First-principles data

At the PBEsol on rescaled r²SCAN geometries level, one H atom captured by the Si monovacancy in Ni₂Si in Pnma (remark: not checked against measurements) shows a log₁₀ c_v for 50% H trapping at 100 °C (c_v in vacancies per host atom) of -15.4, a log₁₀ c_v for 50% H trapping at 400 °C (c_v in vacancies per host atom) of -8.7 and a log₁₀ c_v for 50% H trapping at 800 °C (c_v in vacancies per host atom) of -5.5.
At the r²SCAN+rVV10 level, layered hexagonal AlN alloyed with B (16.7% of the cation sublattice), flat layers imposed (clamped to the wurtzite phase's (0001) plane at -1% biaxial strain, one quasi-random Al40B8N48 cell) shows a crystal volume per cation-sublattice site of 18.98 Å³, an axial ratio c/a of 1.643 and an in-plane film stress, averaged over the two in-plane directions (tensile > 0) of -21.5 GPa.
According to LAK on r²SCAN geometries, an O atom (bonded to 1 In and 3 Zn; 3.63 Å from the defect) at interstitial H (charge -1; as H on metal; nearest metals Zn at 1.6 Å, Zn at 1.9 Å, In at 2.7 Å, Zn at 2.9 Å and Zn at 2.9 Å) in amorphous In-Zn oxide (In:Zn = 1:3) (remark: such values missed their lab check; a learned potential made the glass; usually not the lowest form at this charge; includes a lasting rearrangement of the glass) has an electric quadrupole coupling constant C_Q of the O-17 nucleus of 3.35 MHz.
According to binary-encounter-Bethe (BEB) theory on Hartree-Fock orbitals with an ωB97M-V threshold, gaseous IrMeCl (name: chloro(methyl)iridium) (remark: not checked against measurements; its ionization threshold is unsure; Hartree-Fock's electronic state may differ from DFT's; a ground state's spin is unsure) has a k_iz (Maxwellian, T_e = 2 eV) of 3.4e-16 m³/s, a k_iz (Maxwellian, T_e = 3 eV) of 2.7e-15 m³/s, a k_iz (Maxwellian, T_e = 5 eV) of 1.7e-14 m³/s and a k_iz (Maxwellian, T_e = 10 eV) of 8.7e-14 m³/s.
According to DD-r²SCAN, C on O's site next to interstitial H in HfO2 in Pca21 (in its lowest form at each charge) (remark: not checked against measurements) has a relaxation volume at charge -3, Fermi level at the top of the valence band of 12.3 Å³, a defect relaxation volume in charge state -3 at E_F = E_CBM of 6.8 Å³, a rate of change of the formation energy with equibiaxial tensile strain in (001), charge -3, Fermi level at the top of the valence band of -157 meV/% and a dE^f/dε under [100] uniaxial tension, charge state -3, E_F = E_V of 20 meV/%.
At the rev-vdW-DF2//r²SCAN+rVV10 level, the reaction P (adatom) + As (top layer) → P (top layer) + As (adatom) (incorporation of an adatom) on GaAs(110) clean surface (1.35 nm² cell) (remark: not checked against measurements) shows an incorporation energy (negative if favorable) of -0.15 eV.
At the r²SCAN+rVV10 level, a free-standing (101) film of 5 cation layers cut from tetragonal (P42/nmc) Hf0.5Zr0.5O2 (indexed on a 3.6 × 3.6 × 5.2 Å cell, Hf and Zr in alternate planes, with 1 HF taken up on each face per 45 Å² cell) (remark: not checked against measurements; sensitive to the arrangement of H) shows a percentage change from bulk in the separation of cation layers 1 and 2 (labelled from the surface whose vacuum level is higher) of -1.0 %, a percentage change from bulk in the separation of cation layers 2 and 3 (labelled from the surface whose vacuum level is higher) of 0.1 %, a percentage change from bulk in the separation of cation layers 3 and 4 (labelled from the surface whose vacuum level is higher) of 0.0 % and a percentage change from bulk in the separation of cation layers 4 and 5 (labelled from the surface whose vacuum level is higher) of -0.6 %.
According to r²SCAN+rVV10, a surface Rh atom (bonded to 9 Rh, and to Cl and W of the adsorbate; 0.1 Å above the adsorbate-free surface's top heavy atom; one of 2 alike) beside reacted WCl6 (split into Cl5W (on Rh) and Cl (on Rh)) on Rh(111) (clean surface) (coverage 1.01 per nm²) (remark: other products may be lower) has a smallest bond length d(Rh–Rh) of 2.67 Å, a maximum bond distance r_max(Rh–Rh) of 2.76 Å, a length of the Rh-Cl bond to the adsorbed species of 2.39 Å and a length of the Rh-W bond to the adsorbed species of 2.70 Å.
According to r²SCAN ΔSCF on r²SCAN+rVV10 geometries, a C atom (in C3H9Si; bonded to 3 H and Si; one of 3 alike) of reacted SiMe3Cl (split into C3H9Si (on O) and Cl (with no bond to the surface)) on a-Al₂O₃ (7.2 OH/nm²) (coverage 0.90 per nm²) (remark: not checked against measurements; one small patch, and a learned potential made the glass; the surface is metastable, as it has a lower form; other products may be lower) has a C 1s binding energy shift relative to C bonded to 3 H and one Si in gas-phase SiMe3Cl of -0.99 eV, an initial-state part of the C 1s shift (relative to C bonded to 3 H and Si in gaseous SiMe3Cl) of -0.35 eV and a final-state (screening) part of the C 1s shift (relative to C bonded to 3 H and Si in gaseous SiMe3Cl) of -0.64 eV.
According to r²SCAN-D4//ωB97X-D3(BJ), the gas-phase EI fragmentation pathway AsO₂F + e⁻ → AsO₂ + F⁺ + 2e⁻ (remark: not checked against measurements) has a thermochemical onset at 0 K of 21.26 eV.
At the r²SCAN on r²SCAN+rVV10 geometries level, a C atom (bonded to 3 C and Ru; one of 2 alike) of intact adsorbed Ru(EtCp)2 on Ru(0001) (clean surface) (coverage 0.99 per nm²) (remark: at best metastable, as a reacted form is lower) shows a Bader atomic charge q(C) in the electronic ground state of -0.06 e and a highest minus lowest initial-state C 1s core-level shift (CLS) among like atoms of 0.16 eV.
At the optB88-vdW//rev-vdW-DF2 level, the (211) IrAl surface in Pm3̄m (remark: not checked against measurements) shows a work function Φ of 4.81 eV.